Calculated properties

| compound | space group | system | method | result |
|---|---|---|---|---|
| CrO(PO4) | P4/n, no. 85 | - | r2SCAN+U+rVV10 | exfoliation energy 24.7 meV/Å² |
| TaTeS | P2_1/m, no. 11 | - | r2SCAN+rVV10 | exfoliation energy 24.3 meV/Å²; exfoliation energy without the dispersion term 4.92 meV/Å² |
| Sn3S4 | R-3m | - | r2SCAN+rVV10 | exfoliation energy 19.7 meV/Å²; exfoliation energy without the dispersion term 4.98 meV/Å² |
| 2H-vanadium disulfide | P6_3/mmc, no. 194 | - | r2SCAN+rVV10 | exfoliation energy 21.7 meV/Å²; exfoliation energy without the dispersion term 4.11 meV/Å² |
| Gd2Os | I4/mmm, no. 139 | - | r2SCAN+rVV10 | exfoliation energy 98.1 meV/Å²; exfoliation energy without the dispersion term 81.09 meV/Å² |
| CoMoTeO6 | P2_12_12, no. 18 | - | r2SCAN+U+rVV10 | exfoliation energy 34.2 meV/Å²; exfoliation energy without the dispersion term 14.89 meV/Å² |
| Tl2CdCl8 | C2/m | orbitals: Cd Cl Tl | r2SCAN+rVV10 | exfoliation energy 11.2 meV/Å²; share of Cd s at the top of a free layer's filled states 0.00 %; share of Cd d at the top of a free layer's filled states 3 %; share of Cl s at the top of a free layer's filled states 0.00 %; share of Cl p at the top of a free layer's filled states 97 %; share of Tl s at the top of a free layer's filled states 0.00 % |
| Sn5Te6 | R-3m | - | r2SCAN+rVV10 | exfoliation energy 21.3 meV/Å²; exfoliation energy without the dispersion term 6.52 meV/Å² |